With r²SCAN, we obtain for LiNbO3-type ZnSnO3 (R3c) an average LO phonon energy of 63 meV, a high-frequency dielectric constant ε_∞ used in the polaron model of 4.33 and a static dielectric constant used in the polaron calculation of 15.7.

With r²SCAN+rVV10, we obtain for SnCdNa₂S₄ (I-4, no. 82) an average LO phonon energy of 33 meV and a static dielectric constant used in the polaron calculation of 7.6.